When a surface Zr atom (bonded to 6 O, and to O of the adsorbate; 1.6 Å below the adsorbate-free surface's top heavy atom) beside intact adsorbed MeCHO on (-111)-oriented monoclinic ZrO2 after surface hydroxylation (4.5 × 10¹⁴ OH/cm² in bridging sites) (coverage 0.75 per nm²) is calculated with r2SCAN+rVV10 (remark: a bond of the surface opens), the minimum bond distance r_min(Zr–O) is 2.09 Å, the maximum Zr–O bond length is 2.36 Å and the zirconium–oxygen bond distance to the adsorbate is 2.06 Å.